BaNi [P63/mmc] by r2SCAN+rVV10 → λ at the reflectance dip 660 nm, dip reflectivity R<sub>dip</sub> 42 %
La<sub>5</sub>Se<sub>6</sub> [C2/m] by r2SCAN+rVV10 → λ at the reflectance dip 700 nm, dip reflectivity R<sub>dip</sub> 8 %
ordered SrMg<sub>2</sub>Ge<sub>1.5</sub>Si<sub>0.5</sub> [P-4m2] by r²SCAN → λ at the reflectance dip 700 nm, dip reflectivity R<sub>dip</sub> 30 %
ZrZn<sub>7</sub> [P4/mmm] by r²SCAN → λ at the reflectance dip 570 nm, dip reflectivity R<sub>dip</sub> 59 %
CaAuSi [Pnma] by r²SCAN → λ at the reflectance dip 620 nm, dip reflectivity R<sub>dip</sub> 38 %
Y<sub>3</sub>Cu<sub>3</sub>Al<sub>8</sub> [Immm] by r²SCAN → λ at the reflectance dip 720 nm, dip reflectivity R<sub>dip</sub> 55 %
quadruple perovskite Cu<sub>3</sub>CdFe<sub>4</sub>O<sub>12</sub> by r2SCAN+U → λ at the reflectance dip 530 nm, dip reflectivity R<sub>dip</sub> 25 %
BaPd<sub>2</sub>SnAs [P4/nmm] by r²SCAN → λ at the reflectance dip 470 nm, dip reflectivity R<sub>dip</sub> 24 %